DFT results

With r²SCAN, we obtain for monoclinic Tl2SnSeTe (space group P21/m) a mean distance from the Tl site to its first shell of neighbours of 3.347 Å.
With MS0, we obtain for cubic CoPt7 (space group Fm-3m) (biaxially strained by +2% in the (001) plane) a volume of 14.5 Å³ per atom.
Calculations on Fe6BSi2 (space group P-62m) (+3% biaxial strain in the (0001) plane, other dimensions held) with HSE06 yield a calculated band gap of 0.00 eV.
With PET-OMAD-S (machine-learned potential), we obtain for trigonal Sn7Si2C3 (space group P3m1) a lowest optical phonon at the zone centre (negative if imaginary) of -30.43 cm⁻¹.
Calculations on tetragonal CoPtPdNi5 (space group P4/mmm) with rSCAN yield a net moment of 0.76 μB per atom.
Calculations on Bi3Sb2Se2 (space group C2/m) with LDA yield a density of states within about 0.2 eV of the Fermi level of 0.303 states/eV per atom.
With HSE06, we obtain for rhombohedral GaB4N3P2 (space group R3m) a calculated smallest direct gap of 1.743 eV.
With SevenNet-0 (machine-learned potential), we obtain for SrZn2O3 (space group Immm) (remark: without LO-TO splitting) a top optical phonon of 542 cm⁻¹.
With GW (G₀W₀@r²SCAN), we obtain for monoclinic Cu4Zr2Te5S (space group Cm) (+4.5% biaxial strain in (001), no Poisson relaxation) a calculated smallest direct gap of 0.963 eV.
Calculations on hexagonal Na3Ba3Sb2Bi (space group P-62m) (+2.4% [11-20]/[0001] shear strain) with HSE06 yield a mean distance to the nearest neighbour of 3.374 Å, a shortest distance from Bi to its first shell of neighbours of 3.244 Å and a longest distance from Bi to its first shell of neighbours of 3.603 Å.
Calculations on hexagonal V2MoSe6 (space group P-6m2) with HSE06 yield a calculated band gap of 0.38 eV.
Calculations on orthorhombic Ba2CoCuN2 (space group Pmmm) with HSE06 yield a net moment of 0.00 μB per atom.
With rVV10, we obtain for trigonal Sn4SSe6Te (space group P3m1) a lowest optical phonon at the zone centre (negative if imaginary) of 14.47 cm⁻¹.
Calculations on orthorhombic Ca2ZnCuO4 (space group Cmmm) with TPSS (remark: doubtful: it includes the strain energy of another functional's geometry) yield an energy of formation of -1.94 eV per atom.
With PBEsol+DMFT, we obtain for tetragonal Fe4Rh5Zn (space group P4/mmm) a largest lasting moment of a d shell in the paramagnet of 2.866 μB and a largest instantaneous moment of a d shell of 3.019 μB.
Calculations on monoclinic Ta3Nb7 (space group C2/m) with HSE06 yield an energy of formation of 0.00 eV per atom.
With r²SCAN+rVV10, we obtain for tetragonal Ta5Cu (space group P4/mmm) a calculated band gap of 0.00 eV.
With r²SCAN, we obtain for orthorhombic Ti3GaN (space group Cmcm) a bulk modulus of 167 GPa.
Calculations on Hg3Zn2S5 (space group R3m) with r²SCAN yield an energy of formation of -0.47 eV per atom.
With PET-OMat-S (machine-learned potential), we obtain for tetragonal LaMn2Sn2 (space group I4/mmm) a lowest optical phonon at the zone centre (negative if imaginary) of 48.15 cm⁻¹.
Calculations on tetragonal BaNiPb3 (space group I4mm) with TM (remark: doubtful: it includes the strain energy of another functional's geometry) yield an energy of formation of -0.29 eV per atom.
Calculations on monoclinic In5P2Bi2Sb (space group C2) (+1.5% biaxial strain in (001), no Poisson relaxation) with HSE06 yield a calculated band gap of 0.00 eV.
With SevenNet-l3i5 (machine-learned potential), we obtain for tetragonal KGaSnS4 (space group I-4) (remark: without LO-TO splitting) a top optical phonon of 342 cm⁻¹.
Calculations on cubic MgScIr4 (space group F-43m) with SCAN+rVV10 yield a density of states within about 0.2 eV of the Fermi level of 0.868 states/eV per atom.
Calculations on Lu2NbVO8 (space group I-4m2) with HSE06+BSE (remark: doubtful) yield a binding energy of the lowest direct exciton of 1.587 eV, an energy of the lowest bright exciton of 4.030 eV and a refractive index at 589 nm with excitons of 2.104.
Calculations on trigonal Cr2PdTe6 (space group P-31m) (at p = 2 GPa) with OFR2 yield a volume of 24.0 Å³ per atom.
Calculations on TaMoAsP (space group Imm2) (+0.75% uniaxial strain along [100]) with PBEsol yield a calculated band gap of 0.00 eV.
With LDA, we obtain for tetragonal Mg4Pt3In (space group P4/mmm) a density of states within about 0.2 eV of the Fermi level of 0.300 states/eV per atom.
With optB88-vdW, we obtain for cubic LiVPtZn (space group F-43m) a shear modulus (Hill average) of 60.25 GPa, a Young's modulus (Hill average) of 158.3 GPa, an elastic constant C11 of 175.9 GPa, an elastic constant C12 of 124.5 GPa, an elastic constant C44 of 105.4 GPa and a Poisson's ratio (Hill average) of 0.314.
Calculations on cubic potassium manganese chloride (space group Pm-3m) (biaxially strained by -3% in the (111) plane) with HISS yield a net moment of 0.00 μB per atom.
Calculations on triclinic selenium monosulfide (space group P1) (biaxially strained by +2% in the (001) plane) with DSH yield a calculated band gap of 3.28 eV.
Calculations on TaPd2 (space group Immm) with vdW-DF-cx yield a calculated band gap of 0.00 eV.